- trigonal HgPo (mercury polonide) (P3$_1$21, no. 152), (10$\bar{1}$0) slab, 5.3 Å thin film: DFT (PBEsol) electron affinity 4.02 eV
- orthorhombic ordered Sc$_{0.8}$Ga$_{0.2}$N (Immm, no. 71), (010) slab, 8.9 Å thin film: DFT (r2SCAN) electron affinity 3.00 eV